Computed values

| crystal | symmetry | system | method | remark | result |
|---|---|---|---|---|---|
| FeCo4Ni4 | I4/mmm | - | DFT (LDA) | - | mean density of states in a window of roughly ±0.2 eV centred on EF 1.075 states/eV per atom; spin polarisation in the vicinity of the Fermi level -66.11 %; maximum site-projected spin moment 2.622 μ_B |
| TiMnRh2 | P4/mmm | (110)-oriented surface, 6.5 Å thick | DFT (r2SCAN) | - | mean density of states in a window of roughly ±0.2 eV centred on EF 0.614 states/eV per atom; maximum site-projected spin moment 4.089 μ_B |
| LaIrSn | P-62m | - | hybrid DFT (HSE06) | - | mean density of states in a window of roughly ±0.2 eV centred on EF 0.563 states/eV per atom |
| ZrNiGa | P-62m | (10-10) surface, 11.8 Å film | DFT (r2SCAN) | - | mean density of states in a window of roughly ±0.2 eV centred on EF 0.604 states/eV per atom |
| TiSn4Se10 | C2/m | sheet, 1 layer | DFT (LDA) | - | mean density of states in a window of roughly ±0.2 eV centred on EF 0.154 states/eV per atom |
| MgScHf | P4/nmm | (100) surface, 9.5 Å film | WC | - | mean density of states in a window of roughly ±0.2 eV centred on EF 1.235 states/eV per atom |
| Cu7In6 | R-3m | (10-11) surface, 8.9 Å film | DFT (r2SCAN) | - | mean density of states in a window of roughly ±0.2 eV centred on EF 0.287 states/eV per atom |
| HfTiNi2 | - | (11-20) film, about 8 Å thick (on the ordered crystal's own axes) | DFT-PBEsol | - | mean density of states in a window of roughly ±0.2 eV centred on EF 0.979 states/eV per atom |
| Mn2FeGe | F-43m | - | DFT-PBEsol | doubtful | mean density of states in a window of roughly ±0.2 eV centred on EF 0.393 states/eV per atom; mean Fermi velocity ⟨vF⟩ 1.926 10⁵ m/s; spin polarisation in the vicinity of the Fermi level 71.79 %; shear modulus (VRH average) 121.9 GPa; E_VRH 309.7 GPa; elastic tensor component C11 327.5 GPa |
| VPt4Pd2 | C2/m | - | optB86b-vdW | - | mean density of states in a window of roughly ±0.2 eV centred on EF 1.017 states/eV per atom |
| TaTi2C3 | P-3m1 | (10-10) surface, 10.7 Å film | DFT-PBEsol | - | mean density of states in a window of roughly ±0.2 eV centred on EF 0.322 states/eV per atom |
| ZrTiSi | - | (001) slab, ~7 Å thick, indexed on the ordered crystal's axes, outermost Zr replaced by Hf | DFT (r2SCAN) | - | mean density of states in a window of roughly ±0.2 eV centred on EF 0.911 states/eV per atom |
| La4Zn3Ga | R-3m | (11-20)-oriented surface, 7.8 Å thick | HISS | - | mean density of states in a window of roughly ±0.2 eV centred on EF 0.566 states/eV per atom |
| ScTiCo2 | P4/mmm | - | DFT (LDA) | - | mean density of states in a window of roughly ±0.2 eV centred on EF 1.028 states/eV per atom; mean Fermi velocity ⟨vF⟩ 2.845 10⁵ m/s; maximum site-projected spin moment 0.000 μ_B |
| BaInP | - | (100) slab, ~8 Å thick, indexed on the ordered crystal's axes, outermost Ba replaced by Ca | hybrid DFT (HSE06) | - | mean density of states in a window of roughly ±0.2 eV centred on EF 0.206 states/eV per atom |
| FeNb2S6 | C2/m | - | r²SCAN+rVV10 | - | mean density of states in a window of roughly ±0.2 eV centred on EF 0.188 states/eV per atom; spin polarisation in the vicinity of the Fermi level -17.17 %; maximum site-projected spin moment 2.521 μ_B |